Simulation summary

- Y2Ru4IrB4 in Fmmm, (001) surface, ending in Ru2Ir over 2 B and, on the other side, ending in 2 B over Y: r²SCAN mean surface energy 2.50 J/m², mean tensile surface stress averaged over directions 2.9 N/m
- rhombohedral Al3Gd(10-11) in R-3m, no. 166, outermost layer Gd, subsurface Al and, on the other side, outermost layer GdAl, subsurface Gd: r²SCAN mean surface energy 1.28 J/m², mean tensile surface stress averaged over directions 0.9 N/m
- Heusler SnCrRu2(111), outermost layer 0.25 Cr (out of Cr), subsurface 0.75 Ru (out of Ru) and Sn and, on the other side, outermost layer 0.25 Ru (out of Ru), subsurface 0.75 Cr (out of Cr) and Ru: r²SCAN mean surface energy 2.57 J/m², mean tensile surface stress averaged over directions 0.6 N/m
- tetragonal Cu2YSi2(101) in I4/mmm, no. 139, outermost layer Y, subsurface Cu and, on the other side, outermost layer Cu, subsurface Si: r²SCAN mean surface energy 1.78 J/m², mean tensile surface stress averaged over directions 0.8 N/m
- cubic GaIrRuZr(111) in F-43m, no. 216, outermost layer Zr, subsurface Ir and, on the other side, outermost layer Ru, subsurface Ga: r²SCAN mean surface energy 2.58 J/m², mean tensile surface stress averaged over directions 3.3 N/m
- orthorhombic Cr8P5(011) in Amm2, no. 38, outermost layer CrP, subsurface P and, on the other side, outermost layer P, subsurface Cr: r²SCAN mean surface energy 1.29 J/m², mean tensile surface stress averaged over directions 0.8 N/m
- tetragonal Al6GaAuLa2(001) in P4mm, no. 99, outermost layer a half layer of La, subsurface Ga and, on the other side, outermost layer a half layer of La, subsurface Al: r²SCAN mean surface energy 1.21 J/m², mean tensile surface stress averaged over directions 0.7 N/m
- rhombohedral Ga2ZnIrSc4(10-11) in R-3m, no. 166, outermost layer Sc, subsurface Ga, Sc and Ir and, on the other side, outermost layer Zn, subsurface Sc: r²SCAN mean surface energy 1.52 J/m², mean tensile surface stress averaged over directions 1.3 N/m
- cubic InCu4Ho(111) in F-43m, no. 216, outermost layer 3 Cu, subsurface In and, on the other side, outermost layer Ho, subsurface Cu: r²SCAN mean surface energy 1.66 J/m², mean tensile surface stress averaged over directions 1.0 N/m
- hexagonal Sc7P3(10-11) in P6_3mc, no. 186, outermost layer Sc, subsurface 2 Sc and Sc2P2 and, on the other side, outermost layer P, subsurface 2 Sc: r²SCAN mean surface energy 1.32 J/m², mean tensile surface stress averaged over directions 1.0 N/m
- monoclinic V5Te8(20-1) in C2/m, no. 12, outermost layer V, subsurface Te and, on the other side, outermost layer Te, subsurface 2 Te, Te and V: r2SCAN+rVV10 mean surface energy 0.64 J/m², mean tensile surface stress averaged over directions 0.5 N/m
- monoclinic Ga2Ag2TeSe3(110) in C2, no. 5, outermost layer Ag, subsurface Se and, on the other side, outermost layer Te, subsurface Ga: r2SCAN+rVV10 mean surface energy 0.47 J/m², mean tensile surface stress averaged over directions 0.3 N/m
- hexagonal Mn2Tm(10-11) in P6_3/mmc, no. 194, outermost layer Tm, subsurface Tm and 2 Mn and, on the other side, outermost layer Mn, subsurface Mn and TmMn: r²SCAN mean surface energy 1.63 J/m², mean tensile surface stress averaged over directions 0.8 N/m
- ZnCr2Te4 in Fd-3m, (110) surface, ending in half a plane of Te over Cr and, on the other side, ending in half a plane of Te over ZnCrTe2: r2SCAN+rVV10 mean surface energy 0.80 J/m², mean tensile surface stress averaged over directions -0.2 N/m
- full-Heusler AlMnCo2(111), outermost layer Co, subsurface Al and, on the other side, outermost layer Mn, subsurface Co: r²SCAN mean surface energy 2.65 J/m², mean tensile surface stress averaged over directions -1.0 N/m
- orthorhombic copper(III) oxide(110) in Cmmm, no. 65, outermost layer O, subsurface O and 2 Cu and, on the other side, outermost layer O, subsurface 2 Cu: r²SCAN mean surface energy 0.84 J/m², mean tensile surface stress averaged over directions 3.5 N/m
- hexagonal Al5Mo(0001) in P6_322, no. 182, outermost layer MoAl2, subsurface 3 Al and, on the other side, outermost layer 3 Al, subsurface MoAl2: r²SCAN mean surface energy 1.68 J/m², mean tensile surface stress averaged over directions 3.5 N/m
- orthorhombic In6Sc5Y(011) in Immm, no. 71, outermost layer In, subsurface Y and, on the other side, outermost layer Sc, subsurface In, Sc, In, Sc, In, Sc and In: r²SCAN mean surface energy 1.36 J/m², mean tensile surface stress averaged over directions 0.5 N/m
- SmMn2Si2 in I4/mmm, (001) surface, ending in Sm over Si and, on the other side, ending in Si over 2 Mn: r²SCAN mean surface energy 1.74 J/m², mean tensile surface stress averaged over directions 0.3 N/m
- orthorhombic ZnPd2CaSr(101) in Imm2, no. 44, outermost layer a half layer of Zn, subsurface Ca and, on the other side, outermost layer a half layer of Zn, subsurface Sr: r²SCAN mean surface energy 0.88 J/m², mean tensile surface stress averaged over directions 1.2 N/m
- tetragonal SnCr3N(001) in P-4m2, no. 115, outermost layer Cr, subsurface N and, on the other side, outermost layer CrSn, subsurface Cr: r²SCAN mean surface energy 1.22 J/m², mean tensile surface stress averaged over directions 3.2 N/m
- tetragonal GaHf2Sb3(100) in P-4m2, no. 115, outermost layer HfGaSb, subsurface HfSb2 and, on the other side, outermost layer HfSb2, subsurface HfGaSb: r²SCAN mean surface energy 1.27 J/m², mean tensile surface stress averaged over directions 0.9 N/m
- tetragonal Zn2CaBa3(100) in P4mm, no. 99, outermost layer BaCaZn, subsurface Ba2Zn and, on the other side, outermost layer Ba2Zn, subsurface BaCaZn: r²SCAN mean surface energy 0.55 J/m², mean tensile surface stress averaged over directions 0.1 N/m
- hexagonal Al9Fe3Si(10-11) in P6_3/mmc, no. 194, outermost layer Al, subsurface 2 Al and, on the other side, outermost layer 2 Al, subsurface Fe2Si: r²SCAN mean surface energy 1.62 J/m², mean tensile surface stress averaged over directions 1.5 N/m
- hexagonal Co3ScSi2(0001) in P6/mmm, no. 191, outermost layer 3 Co, subsurface ScSi2 and, on the other side, outermost layer ScSi2, subsurface 3 Co: r²SCAN mean surface energy 2.86 J/m², mean tensile surface stress averaged over directions 2.4 N/m
- orthorhombic AuEu2Ge3(010) in Fmmm, no. 69, outermost layer AuGe3, subsurface 2 Eu and, on the other side, outermost layer 2 Eu, subsurface AuGe3: r²SCAN mean surface energy 1.15 J/m², mean tensile surface stress averaged over directions 0.2 N/m
- monoclinic SrBaAs6(110) in Cm, no. 8, outermost layer a half layer of Ba, subsurface As: r2SCAN+rVV10 mean surface energy 0.72 J/m², mean tensile surface stress averaged over directions 0.8 N/m
- LiMg2RuH7 in P63/mmc, (0001) surface, ending in LiH over 3 H and, on the other side, ending in 3 H over Mg: r²SCAN mean surface energy 0.56 J/m², mean tensile surface stress averaged over directions 0.3 N/m
- YScZnGa in F-43m, (100) surface, ending in ZnGa over YSc and, on the other side, ending in YSc over ZnGa: r²SCAN mean surface energy 1.52 J/m², mean tensile surface stress averaged over directions 0.9 N/m
- cubic Cr3Nb3N(100) in Fd-3m, no. 227, outermost layer Cr2N2, subsurface 2 Cr and, on the other side, outermost layer 2 Cr, subsurface Nb: r²SCAN mean surface energy 2.78 J/m², mean tensile surface stress averaged over directions 0.3 N/m
- mohite (dicopper tin trisulfide), (110)-oriented surface, outermost layer a half layer of Cu, subsurface S, Cu and S and, on the other side, outermost layer a half layer of Cu, subsurface S: r²SCAN mean surface energy 0.41 J/m², mean tensile surface stress averaged over directions -0.2 N/m
- ScNb4C4 in I4/m, (110) surface, ending in Sc over NbC and, on the other side, ending in NbC over C: r²SCAN mean surface energy 2.36 J/m², mean tensile surface stress averaged over directions 2.1 N/m